formula; case; functional; remark; quadrupole coupling C_Q of ²H [MHz]; field-gradient asymmetry η
amorphous In-Ga-Zn oxide (In:Ga:Zn = 5:1:6); "H atom (neighbours Zn at 1.74 Å (which has 3 O), In at 2.00 Å (4 O); nearest O at 2.73 and 2.74 Å) at an O vacancy holding one H (charge +1; as H on metal; the missing O was bonded to 3 In and 1 Zn; nearest metals Zn at 2.0 Å, In at 2.3 Å, In at 2.4 Å, In at 2.8 Å and In at 2.8 Å)"; r2SCAN; "such values missed their lab check, which had only other elements; a learned potential made the glass"; 0.031; 0.82
amorphous Ga-Zn-O with Ga:Zn = 1:5; "H atom (of a hydroxyl; nearest O at 0.966 and 2.23 Å; its O has Zn at 1.99 Å (which has 4 O), Zn at 2.03 Å (4 O), Zn at 2.31 Å (5 O)) at an O vacancy holding two H (charge +2; as one H on metal and a hydroxyl; the missing O was bonded to 4 Zn; nearest metals Zn at 1.9 Å, Zn at 1.9 Å, Zn at 2.3 Å, Zn at 2.9 Å and Zn at 3.1 Å)"; r2SCAN; "such values missed their lab check, which had only other elements; a learned potential made the glass"; 0.305; 0.06
non-crystalline In–Ga–Zn oxide with [In]:[Ga]:[Zn] = 10:1:1; "H atom (of a hydroxyl; nearest O at 0.988 and 1.80 Å; its O has Zn at 2.14 Å (which has 4 O), In at 2.24 Å (6 O), In at 2.38 Å (6 O)) at interstitial H (charge -1; as a hydroxyl; nearest metals In at 2.6 Å, In at 2.6 Å, In at 2.8 Å, In at 2.9 Å and Zn at 2.9 Å)"; HSE06 on r²SCAN geometries; "such values missed their lab check, which had only other elements; a learned potential made the glass; metals trap two of the electrons, and in HSE06 such forms are almost never as stable as charge +1; includes a lasting rearrangement of the glass"; 0.224; 0.05
non-crystalline In–Ga–Zn oxide with [In]:[Ga]:[Zn] = 2:1:3; "H atom (of a hydroxyl; nearest O at 0.970 and 2.23 Å; its O has Zn at 1.95 Å (which has 4 O), Zn at 2.03 Å (5 O), In at 2.40 Å (5 O)) at interstitial H (charge -1; as a hydroxyl; nearest metals Zn at 2.5 Å, Zn at 2.5 Å, In at 2.7 Å, Ga at 2.7 Å and Zn at 3.2 Å)"; LAK on r²SCAN geometries; "such values missed their lab check, which had only other elements; a learned potential made the glass; it may ionize in a larger cell; metals trap two of the electrons, and in HSE06 such forms are almost never as stable as charge +1"; 0.286; 0.06
non-crystalline In–Ga–Zn oxide with [In]:[Ga]:[Zn] = 1:4:1; "H atom (neighbours Zn at 1.79 Å (which has 3 O), In at 1.90 Å (5 O); nearest O at 2.48 and 2.63 Å) at an O vacancy holding one H (charge -1; as H on metal; the missing O was bonded to 1 In, 1 Ga and 1 Zn; nearest metals Ga at 1.5 Å, In at 1.8 Å, Zn at 2.3 Å, In at 3.4 Å and Ga at 3.6 Å)"; r2SCAN; "such values missed their lab check, which had only other elements; a learned potential made the glass; metals trap two of the electrons, and in HSE06 such forms are almost never as stable as charge +1"; 0.037; 0.83
amorphous In-Zn oxide (In:Zn = 2:1); "H atom (of a hydroxyl; nearest O at 0.974 and 1.84 Å; its O has Zn at 1.91 Å (which has 4 O), In at 2.29 Å (6 O)) at an O vacancy holding two H (charge +2; as one H on metal and a hydroxyl; the missing O was bonded to 4 In; nearest metals In at 2.1 Å, In at 2.3 Å, In at 2.3 Å, In at 2.7 Å and Zn at 3.7 Å)"; HSE06 on r²SCAN geometries; "such values missed their lab check, which had only other elements; a learned potential made the glass"; 0.262; 0.08
non-crystalline In–Ga–Zn oxide with [In]:[Ga]:[Zn] = 1:1:2; "H atom (neighbours Zn at 1.64 Å (which has 4 O), Zn at 1.79 Å (3 O); nearest O at 2.58 and 2.73 Å) at an O vacancy holding one H (charge -1; as H on metal; the missing O was bonded to 1 In and 3 Zn; nearest metals Zn at 1.7 Å, In at 1.8 Å, Zn at 2.2 Å, Zn at 2.5 Å and Zn at 3.5 Å)"; LAK on r²SCAN geometries; "such values missed their lab check, which had only other elements; a learned potential made the glass; it may ionize in a larger cell; metals trap two of the electrons, and in HSE06 such forms are almost never as stable as charge +1"; 0.071; 0.06
non-crystalline In–Ga–Zn oxide with [In]:[Ga]:[Zn] = 2:3:1; "H atom (of a hydroxyl; nearest O at 0.990 and 1.67 Å; its O has Ga at 1.89 Å (which has 5 O), In at 2.10 Å (6 O), Zn at 2.27 Å (5 O)) at interstitial H (charge +1; as a hydroxyl; nearest metals Ga at 2.4 Å, Ga at 2.5 Å, Ga at 2.6 Å, In at 2.8 Å and Zn at 2.8 Å)"; HSE06 on r²SCAN geometries; "such values missed their lab check, which had only other elements; a learned potential made the glass"; 0.211; 0.04
amorphous In-Ga-Zn oxide (In:Ga:Zn = 1:1:4); "H atom (of a hydroxyl; nearest O at 0.985 and 1.94 Å; its O has Zn at 2.03 Å (which has 4 O), Zn at 2.04 Å (4 O), Zn at 2.14 Å (4 O)) at interstitial H (charge -1; as a hydroxyl; nearest metals Zn at 2.5 Å, Zn at 2.5 Å, Zn at 2.5 Å, Zn at 2.8 Å and Ga at 3.2 Å)"; LAK on r²SCAN geometries; "such values missed their lab check, which had only other elements; a learned potential made the glass; it may ionize in a larger cell; metals trap two of the electrons, and in HSE06 such forms are almost never as stable as charge +1"; 0.236; 0.02
amorphous In-Ga-O with In:Ga = 3:1; "H atom (neighbours In at 1.94 Å (which has 5 O), In at 2.21 Å (5 O); nearest O at 2.78 and 2.91 Å) at an O vacancy holding one H (charge +1; as H on metal; the missing O was bonded to 4 In; nearest metals In at 2.2 Å, In at 2.4 Å, In at 2.6 Å, In at 2.7 Å and Ga at 2.9 Å)"; r2SCAN; "such values missed their lab check, which had only other elements; a learned potential made the glass"; 0.037; 0.31
amorphous Ga-Zn-O with Ga:Zn = 5:1; "H atom (neighbours Ga at 1.64 Å (which has 5 O), Ga at 1.71 Å (4 O); nearest O at 2.25 and 2.38 Å) at interstitial H (charge -1; as H on metal; nearest metals Ga at 1.6 Å, Ga at 1.7 Å, Ga at 2.8 Å, Ga at 3.0 Å and Ga at 3.1 Å)"; r2SCAN; "such values missed their lab check, which had only other elements; a learned potential made the glass; usually not the lowest form at this charge"; 0.095; 0.10
amorphous In-Zn-O with In:Zn = 1:2; "H atom (neighbours Zn at 1.63 Å (which has 4 O), In at 1.84 Å (4 O); nearest O at 2.54 and 2.59 Å) at an O vacancy with one H 2.6 Å away (charge -1; as H on metal; the missing O was bonded to 2 In and 1 Zn; the metals nearest to the vacant site are Zn at 1.7 Å, In at 1.7 Å, In at 1.9 Å, In at 3.2 Å and Zn at 3.7 Å)"; HSE06 on r²SCAN geometries; "such values missed their lab check, which had only other elements; a learned potential made the glass; metals trap two of the electrons, and in HSE06 such forms are almost never as stable as charge +1"; 0.059; 0.51